Simulation summary

compound	space group	theory	calculated least direct gap [eV]	calculated band gap with spin-orbit coupling [eV]
CsAu(OH)2	C2	hybrid DFT (HSE06)	4.74	4.24